Simulation summary

At the DFT-PBE level, cubic BiLiMg in #216 shows a DOS near EF (about ±0.2 eV) of 0.250 states/eV per atom, a shear modulus (VRH average) of 16.69 GPa, a VRH-averaged elastic modulus E of 42.85 GPa, a second-order elastic constant C11 of 46.82 GPa, a second-order elastic constant C12 of 26.09 GPa and a second-order elastic constant C44 of 22.98 GPa.
At the PBE+U level, Sr2GdReO6 in Fm-3m shows a unit-cell edge length a of 8.419 Å.
According to revPBE, orthorhombic ordered Sn₀.₅Ge₀.₅O₂ in #65 has a V/N of 12 A^3/atom.
According to GFN1-xTB (tight binding), orthorhombic ordered W₀.₂₅Mo₀.₇₅S₂ in #25 (remark: doubtful: it relaxed to a cell whose proportions differ from the given one's by over 8%; without LO-TO splitting) has a top zone-centre optical mode of 428 cm⁻¹.
According to DFT-PBEsol, rhombohedral Ti₂FeMnO₆ in #146 (pressurized to 1.5 GPa) has a V/N of 10 A^3/atom.
According to DFT-PBEsol, wurtzite indium monophosphide in #186 ((0001) biaxial strain, ε = +2%) has an E_strain of 7.994 meV/atom and a mean in-plane stress σ∥ (positive = tensile) of 2.685 GPa.
At the HSE06@PBE level, orthorhombic ordered Sn₀.₅Ge₀.₅Se in #36 shows a theoretical Eg of 0.4 eV.
At the PW91 level, trigonal CdSiCS in #156 (ε_[0001] = -0.5%, uniaxial) shows a CBM effective mass of 0.31 m_e.